Simulation summary

Formula; Space group; Case; Theory; Average distance between Lu and its 4 nearest neighbours [Å]
YLuBiO2; Cmme; 2 + 2 superlattice; r2SCAN; 2.185